DFT results

r2SCAN+rVV10 on rev-vdW-DF2 geometries run on bare Ni(111) substrate, ordered monolayer of the alcohol C10H5F17O (R-OH → RO* + ½ H2, R = 1H,1H,2H,2H-perfluorodecyl), coverage 2.75 molecules nm⁻², 1 per surface cell (remark: not checked against measurements; uncertain by about 0.2 μB) finished: change in spin moment of the ferromagnetic slab upon adsorption = -0.4 μB per molecule